Computed values

[r2SCAN+rVV10] C₁₂H₁₇KO (P2₁): electron DOS mass mde = 4.6 m_0, effective DOS Nc (T = 300 K) = 2.5e+20 cm^-3, energy separation between the two lowest conduction bands = 0.39 eV, hole effective mass mh* = 8.1 m_0, hole DOS effective mass = 6.6 m_0, hole effective density of states (Nv) at 300 K = 4.2e+20 cm^-3
[r2SCAN+rVV10] RbHfSe3 (C2/m): electron DOS mass mde = 4.4 m_0, effective DOS Nc (T = 300 K) = 2.3e+20 cm^-3, energy separation between the two lowest conduction bands = 0.40 eV, hole effective mass mh* = 0.63 m_0, hole DOS effective mass = 1.5 m_0, hole effective density of states (Nv) at 300 K = 4.4e+19 cm^-3
[r2SCAN+rVV10] Yb(NO₃)₃ (P2₁/c): electron DOS mass mde = 26 m_0, effective DOS Nc (T = 300 K) = 3.4e+21 cm^-3, CB1–CB2 separation within the CBM spin channel = 0.00 eV, hole effective mass mh* = 7.8 m_0, effective hole mass in the layer plane = 5.2 m_0, hole DOS effective mass = 11 m_0
[r2SCAN+U] KCoTeO6 (P312): electron DOS mass mde = 7.2 m_0, effective DOS Nc (T = 300 K) = 4.8e+20 cm^-3, CB1–CB2 separation within the CBM spin channel = 0.03 eV, energy separation to the opposite-spin conduction band minimum = 0.42 eV, hole effective mass mh* = 2.7 m_0, hole DOS effective mass = 2.7 m_0
[r2SCAN+rVV10] Ba₆Sn₇S₂₀ (C2/c): electron DOS mass mde = 1.6 m_0, effective DOS Nc (T = 300 K) = 5.3e+19 cm^-3, energy separation between the two lowest conduction bands = 0.05 eV, hole effective mass mh* = 2.6 m_0, hole DOS effective mass = 2.2 m_0, hole effective density of states (Nv) at 300 K = 7.9e+19 cm^-3
[r2SCAN] CuFe₂InSe₄ (I-42m): electron DOS mass mde = 0.68 m_0, effective DOS Nc (T = 300 K) = 1.4e+19 cm^-3, CB1–CB2 separation within the CBM spin channel = 0.55 eV, hole effective mass mh* = 1.4 m_0, hole DOS effective mass = 3.6 m_0, hole effective density of states (Nv) at 300 K = 1.7e+20 cm^-3
[r2SCAN+U] Ra₂NiPuO₆ (Fm-3m): electron DOS mass mde = 9.0 m_0, effective DOS Nc (T = 300 K) = 6.8e+20 cm^-3, CB1–CB2 separation within the CBM spin channel = 0.00 eV, energy separation to the opposite-spin conduction band minimum = 0.74 eV, hole effective mass mh* = 3.6 m_0, hole DOS effective mass = 2.0 m_0
[r2SCAN+U] MnGe₂F₆ (C2/c): electron DOS mass mde = 0.92 m_0, effective DOS Nc (T = 300 K) = 2.2e+19 cm^-3, CB1–CB2 separation within the CBM spin channel = 0.45 eV, energy separation to the opposite-spin conduction band minimum = 0.19 eV, hole effective mass mh* = 4.0 m_0, hole DOS effective mass = 5.3 m_0
[r2SCAN+rVV10] FrAgMgS2 (Cmme): electron DOS mass mde = 0.77 m_0, effective DOS Nc (T = 300 K) = 1.7e+19 cm^-3, energy separation between the two lowest conduction bands = 0.32 eV, hole effective mass mh* = 0.79 m_0, hole DOS effective mass = 2.2 m_0, hole effective density of states (Nv) at 300 K = 8e+19 cm^-3
[r2SCAN] Y₄N₂S₃ (C2/c): electron DOS mass mde = 3.4 m_0, effective DOS Nc (T = 300 K) = 1.6e+20 cm^-3, energy separation between the two lowest conduction bands = 0.25 eV, hole effective mass mh* = 1.7 m_0, hole DOS effective mass = 2.9 m_0, hole effective density of states (Nv) at 300 K = 1.2e+20 cm^-3
[r2SCAN] La₂YRhO₆ (P2₁/c): electron DOS mass mde = 1.5 m_0, effective DOS Nc (T = 300 K) = 4.5e+19 cm^-3, energy separation between the two lowest conduction bands = 0.08 eV, hole effective mass mh* = 3.9 m_0, hole DOS effective mass = 4.0 m_0, hole effective density of states (Nv) at 300 K = 2e+20 cm^-3
[r2SCAN] K₂NaAgF₆ (Fm-3m): electron DOS mass mde = 3.7 m_0, effective DOS Nc (T = 300 K) = 1.8e+20 cm^-3, CB1–CB2 separation within the CBM spin channel = 0.12 eV, hole effective mass mh* = 11 m_0, hole DOS effective mass = 11 m_0, hole effective density of states (Nv) at 300 K = 9.6e+20 cm^-3
[r2SCAN+rVV10] Rb₂LaNpTe₄ (P2/m): electron DOS mass mde = 1.2 m_0, effective DOS Nc (T = 300 K) = 3.3e+19 cm^-3, CB1–CB2 separation within the CBM spin channel = 0.01 eV, hole effective mass mh* = 3.1 m_0, hole DOS effective mass = 2.2 m_0, hole effective density of states (Nv) at 300 K = 8.2e+19 cm^-3
[r2SCAN] Eu(HF)(BF₄)₂F (P2₁/m): electron DOS mass mde = 13 m_0, effective DOS Nc (T = 300 K) = 1.1e+21 cm^-3, CB1–CB2 separation within the CBM spin channel = 0.00 eV, energy separation to the opposite-spin conduction band minimum = 3.77 eV, hole effective mass mh* = 23 m_0, hole DOS effective mass = 9.0 m_0
[r2SCAN] CaLaB₅O₁₀ (P2₁/c): electron DOS mass mde = 29 m_0, effective DOS Nc (T = 300 K) = 4e+21 cm^-3, energy separation between the two lowest conduction bands = 0.00 eV, hole effective mass mh* = 17 m_0, hole DOS effective mass = 14 m_0, hole effective density of states (Nv) at 300 K = 1.3e+21 cm^-3
[r2SCAN+rVV10] CH₃NH₃F (R3m): electron DOS mass mde = 1.8 m_0, effective DOS Nc (T = 300 K) = 6.2e+19 cm^-3, energy separation between the two lowest conduction bands = 2.36 eV, hole effective mass mh* = 4.3 m_0, hole DOS effective mass = 12 m_0, hole effective density of states (Nv) at 300 K = 1.1e+21 cm^-3
[r2SCAN] K2NaPaO4 (P2/m): electron DOS mass mde = 7.2 m_0, effective DOS Nc (T = 300 K) = 4.8e+20 cm^-3, energy separation between the two lowest conduction bands = 0.37 eV, hole effective mass mh* = 5.5 m_0, hole DOS effective mass = 8.1 m_0, hole effective density of states (Nv) at 300 K = 5.8e+20 cm^-3
[r2SCAN] 9R-BaRuO3 (R-3m): electron DOS mass mde = 10 m_0, effective DOS Nc (T = 300 K) = 8e+20 cm^-3, CB1–CB2 separation within the CBM spin channel = 0.06 eV, hole effective mass mh* = 2.0 m_0, hole DOS effective mass = 7.2 m_0, hole effective density of states (Nv) at 300 K = 4.9e+20 cm^-3
[r2SCAN+rVV10] SrIBr₂ (C2/m): electron DOS mass mde = 7.3 m_0, effective DOS Nc (T = 300 K) = 4.9e+20 cm^-3, energy separation between the two lowest conduction bands = 2.62 eV, hole effective mass mh* = 2.6 m_0, hole DOS effective mass = 6.6 m_0, hole effective density of states (Nv) at 300 K = 4.2e+20 cm^-3
[r2SCAN+U] Fe₆OF₁₁ (Cm): electron DOS mass mde = 22 m_0, effective DOS Nc (T = 300 K) = 2.5e+21 cm^-3, CB1–CB2 separation within the CBM spin channel = 0.08 eV, energy separation to the opposite-spin conduction band minimum = 1.70 eV, hole DOS effective mass = 28 m_0, hole effective density of states (Nv) at 300 K = 3.7e+21 cm^-3
[r2SCAN+rVV10] K5US5 (C2/m): electron DOS mass mde = 11 m_0, effective DOS Nc (T = 300 K) = 8.9e+20 cm^-3, CB1–CB2 separation within the CBM spin channel = 0.10 eV, hole DOS effective mass = 24 m_0, hole effective density of states (Nv) at 300 K = 2.9e+21 cm^-3, energy separation to the next valence band of the same spin = 0.35 eV
[r2SCAN+rVV10] Cs₂PuO₂Cl₄ (C2/m): electron DOS mass mde = 10 m_0, effective DOS Nc (T = 300 K) = 8.3e+20 cm^-3, CB1–CB2 separation within the CBM spin channel = 0.16 eV, energy separation to the opposite-spin conduction band minimum = 0.32 eV, hole effective mass mh* = 3.4 m_0, hole DOS effective mass = 2.3 m_0
[r2SCAN+U] CuNiP₂O₇ (P-1): electron DOS mass mde = 11 m_0, effective DOS Nc (T = 300 K) = 9.4e+20 cm^-3, CB1–CB2 separation within the CBM spin channel = 0.03 eV, hole effective mass mh* = 25 m_0, hole DOS effective mass = 15 m_0, hole effective density of states (Nv) at 300 K = 1.5e+21 cm^-3
[r2SCAN] Bi₄NiS₇ (C2/m): electron DOS mass mde = 4.3 m_0, effective DOS Nc (T = 300 K) = 2.2e+20 cm^-3, CB1–CB2 separation within the CBM spin channel = 0.15 eV, hole effective mass mh* = 1.5 m_0, hole DOS effective mass = 2.1 m_0, hole effective density of states (Nv) at 300 K = 7.8e+19 cm^-3
[r2SCAN+rVV10] Cs5Ga3Se7 (C2/m): electron DOS mass mde = 1.6 m_0, effective DOS Nc (T = 300 K) = 4.9e+19 cm^-3, energy separation between the two lowest conduction bands = 0.00 eV, hole effective mass mh* = 4.9 m_0, hole DOS effective mass = 4.2 m_0, hole effective density of states (Nv) at 300 K = 2.1e+20 cm^-3
[r2SCAN+rVV10] Gd₃CI₃ (P2₁/m): electron DOS mass mde = 2.7 m_0, effective DOS Nc (T = 300 K) = 1.1e+20 cm^-3, CB1–CB2 separation within the CBM spin channel = 0.38 eV, hole effective mass mh* = 0.64 m_0, hole DOS effective mass = 4.2 m_0, hole effective density of states (Nv) at 300 K = 2.2e+20 cm^-3
[r2SCAN+rVV10] C₁₃H₈BrNOS (P2₁): electron DOS mass mde = 12 m_0, effective DOS Nc (T = 300 K) = 1.1e+21 cm^-3, energy separation between the two lowest conduction bands = 0.00 eV, hole effective mass mh* = 9.4 m_0, hole DOS effective mass = 10 m_0, hole effective density of states (Nv) at 300 K = 8.3e+20 cm^-3
[r2SCAN+rVV10] KBaYBr₆ (P-31c): electron DOS mass mde = 6.4 m_0, effective DOS Nc (T = 300 K) = 4e+20 cm^-3, energy separation between the two lowest conduction bands = 0.00 eV, hole effective mass mh* = 2.7 m_0, hole DOS effective mass = 3.4 m_0, hole effective density of states (Nv) at 300 K = 1.6e+20 cm^-3
[r2SCAN] AgZn₂AlS₄ (I-42m): electron DOS mass mde = 0.22 m_0, effective DOS Nc (T = 300 K) = 2.6e+18 cm^-3, energy separation between the two lowest conduction bands = 0.92 eV, hole effective mass mh* = 1.6 m_0, hole DOS effective mass = 2.2 m_0, hole effective density of states (Nv) at 300 K = 8.1e+19 cm^-3
[r2SCAN+rVV10] Cu2InAlTe4 (I-42m): electron DOS mass mde = 0.36 m_0, effective DOS Nc (T = 300 K) = 5.4e+18 cm^-3, energy separation between the two lowest conduction bands = 0.94 eV, hole effective mass mh* = 0.50 m_0, hole DOS effective mass = 1.3 m_0, hole effective density of states (Nv) at 300 K = 3.6e+19 cm^-3
[r2SCAN+U] Mg₂MnHfO₆ (R3): electron DOS mass mde = 4.7 m_0, effective DOS Nc (T = 300 K) = 2.6e+20 cm^-3, CB1–CB2 separation within the CBM spin channel = 0.00 eV, energy separation to the opposite-spin conduction band minimum = 1.10 eV, hole effective mass mh* = 4.0 m_0, hole DOS effective mass = 3.4 m_0
[r2SCAN+rVV10] C17H12FNO (P-1): electron DOS mass mde = 7.9 m_0, effective DOS Nc (T = 300 K) = 5.6e+20 cm^-3, energy separation between the two lowest conduction bands = 0.00 eV, hole effective mass mh* = 3.6 m_0, hole DOS effective mass = 4.8 m_0, hole effective density of states (Nv) at 300 K = 2.6e+20 cm^-3